Simulation summary

At the DFT (PBEsol) level, BaInAs (P3m1) shows a direction-averaged hole mass m_h (harmonic mean) of 0.226 m₀, a G_Hill of 19.07 GPa, a VRH Young's modulus of 48.65 GPa, a single-crystal elastic constant C11 of 67.60 GPa and a single-crystal elastic constant C12 of 20.66 GPa. According to MVS, RbKO (F-43m) (remark: doubtful) has a direction-averaged hole mass m_h (harmonic mean) of 3.888 m₀. At the mTASK level, rhombohedral CuTaO3 (R-3) (remark: doubtful) shows a direction-averaged hole mass m_h (harmonic mean) of 5.607 m₀. At the DFT (r2SCAN) level, triclinic Cs2Sb2SSe3 (P1) (remark: doubtful) shows a direction-averaged hole mass m_h (harmonic mean) of 3.700 m₀.